Simulation summary

Crystal; Space group; Case; Method; Remark; Defect formation energy [eV]
CuCrO2; Cmcm; neutral O vacancy (V_O), 32-atom cell, from the pure elements; GGA-PBEsol; -; 4.55
PtV2Se6; C2/m; neutral V interstitial, 27-atom cell, from the pure elements; rVV10; doubtful; -0.56
Tl2ZrSe3; P21/m; neutral Se vacancy (3-fold site), 24-atom cell, from the pure elements; r2SCAN meta-GGA; -; 3.55
ScCuIn; P63/mmc; neutral In vacancy, 36-atom cell, from the pure elements; BEEF-vdW; doubtful: it includes the strain energy of another functional's geometry; 1.74
Sc2NiIn8; P4/mmm; neutral Sc vacancy, 33-atom cell, from the pure elements; r2SCAN meta-GGA; -; 1.49
Ca2YCu2; P4/mbm; neutral Y vacancy (V_Y), 30-atom cell, from the pure elements; r2SCAN meta-GGA; -; 1.03
PtAu15; P-6m2; neutral Au vacancy (V_Au) (site 1 of 5), 32-atom cell, Pt-rich; BEEF-vdW; doubtful: it includes the strain energy of another functional's geometry; 0.01
ScZn3InO6; R3m; neutral Zn vacancy (V_Zn) (site 3 of 3), 33-atom cell, from the pure elements; HSE06 hybrid DFT; doubtful: it includes the strain energy of another functional's geometry; 6.84
Ti3VC2N2; P4/mmm; neutral vanadium vacancy (Vac_V), 32-atom cell, from the pure elements; r2SCAN meta-GGA; -; 4.63
In2Ga5AlP8; P3m1; neutral In vacancy (site 1 of 2), 48-atom cell, from the pure elements; AM05; doubtful: it includes the strain energy of another functional's geometry; 2.93
Ge3Si11; Cm; neutral Si vacancy (V_Si) (site 3 of 11), 28-atom cell, Si-rich; DFT-LDA; doubtful: it includes the strain energy of another functional's geometry; 3.17
MgGa2Al2; I4/mmm; neutral Mg-on-Al antisite defect (Mg_Al), 45-atom cell, from the pure elements; HSE06 hybrid DFT; doubtful: it includes the strain energy of another functional's geometry; -0.10